DFT results

Sr2FeOsO6 (space group Fm-3m) (+3% biaxial strain in the (111) plane, other dimensions held) was studied in PBE (remark: doubtful), where its magnetization M equals 0.64 μB/atom.
Li3Co2NiO6 (space group C2/m) (+1.6% biaxial strain in the (001) plane, other dimensions held) was studied in LDA, where its magnetization M equals 0.08 μB/atom.
Cl1 K1 P1 Ti1 (space group R3m, no. 160) was studied in PBE, where its magnetization M equals 0.25 μB/atom.
Within PBE, Ni4 Pd1 Pt1 (space group R-3m, no. 166) (remark: doubtful) is found to have a magnetization M of 0.41 μB/atom.
Within PBE, Ba2 Cr1 S6 V1 (space group P-3m1, no. 164) is found to have a magnetization M of 0.25 μB/atom.
Within LDA, NaCl-type erbium monoantimonide ((111) biaxial strain, ε = -1%) is found to have a magnetization M of 1.32 μB/atom.
TaVSe5 (space group I4mm) was studied in PBE, where its magnetization M equals 0.06 μB/atom.
Within r2SCAN, Hf3VN4 (space group Pm-3m) (on the lattice of Hf3TiN4) (remark: doubtful) is found to have a magnetization M of 0.33 μB/atom.